{"compound": "tetragonal Ba₄SrAg₅", "space_group": "P4/mmm, No. 123", "method": "r2SCAN", "absorption cross section per unit volume of a small sphere in water from 400 to 700 nm [μm²/μm³]": 20, "absorption cross section per unit volume of a small sphere in water from 700 to 1350 nm [μm²/μm³]": 18}